First-principles data

SrCa2ZnO4 (Cmcm); DFT-r2SCAN; C44: 33.5 GPa; C55: 62.0 GPa; C66: 67.5 GPa
MAB phase AlMn2B2; DFT-r2SCAN; real permittivity ε′ at 633 nm: 2.2; ε″(633 nm): 17
AlSr8 (#139); DFT-r2SCAN; calculated energy band gap: 0.00 eV
Y2Au3Si (Pmm2); DFT-r2SCAN; lightness in the CIE L*a*b* color space: 77; a*: 0.00; yellowness (b*): 12; chroma C*: 12
Ga2InCa8 (#12); DFT-r2SCAN; ⟨q_Bader⟩(Ca): 1.18 e; ⟨q_Bader⟩(In): -3.28 e; ⟨q_Bader⟩(Ga): -3.10 e
Mn4ZnS8 (#216); DFT-r2SCAN; bare conduction-electron plasma energy Ep: 2.15 eV; lowest-energy plasmon: 20.32 eV; percentage of solar radiation absorbed by an opaque slab: 64 %; light transmittance τv of a 10 nm layer: 46 %; average interband ε₂ between 800 and 2500 nm: 11
Pd3Ni8Fe (#6); DFT-r2SCAN; ⟨q_Bader⟩(Fe): 0.59 e; ⟨q_Bader⟩(Ni): 0.04 e; ⟨q_Bader⟩(Pd): -0.31 e
AlBa2Si (#38); DFT-r2SCAN; ρλ figure of merit along the worst transport axis: 240 ×10⁻¹⁶ Ω m²; current spin polarization: 18 %
Sc3CBi (Pm-3m); DFT-r2SCAN; EFG tensor eigenvalue Vzz for Sc: -11.7 ×10²¹ V/m²; EFG asymmetry parameter η at the Sc site: 0.00; size of the Sc NMR quadrupolar coupling CQ: 62.2 MHz; highest pure quadrupole resonance frequency of scandium: 13.3 MHz; EFG tensor eigenvalue Vzz for C: 0.00 ×10²¹ V/m²; EFG tensor eigenvalue Vzz for Bi: 0.00 ×10²¹ V/m²
InPdY4 (#216); DFT-r2SCAN; cell volume per atom: 27.3 A^3/atom
La3GdO4Br4 (P4mm); DFT-HSE06; calculated lowest direct bandgap: 5.36 eV
jadarite LiNaHSiB3O8; DFT-r2SCAN; C44: 33.8 GPa; C55: 44.5 GPa; C66: 30.0 GPa; C15: 5.5 GPa; C25: 3.8 GPa; C35: 16.6 GPa